DFT results

We ran DFT-r2SCAN on Ag<sub>4</sub>HfF<sub>10</sub> (space group I4/m, tetragonal) and found that its volume is 13.4 A^3/atom.
When LaCuAl (space group Pnma, orthorhombic) is calculated with DFT-r2SCAN, the volume is 21.0 A^3/atom.